Computed values

Crystal; Space group; System; Theory; Defect formation energy [eV]
AlIn3P3As; Pmm2, No. 25; neutral arsenic vacancy defect, vs. pure elements, 32 atoms/cell; DFT (r2SCAN); 2.7